Crystal  Space group  Case  Theory  Remark  ΔEf [eV]
orthorhombic La3ZnO6  Cmc21  point defect Va_La^× (site 1 of 2), 40-atom cell, chemical potentials of the pure elements  PBEsol  doubtful: a reported test of magnetic order or of stability may not show what is said of it  12.7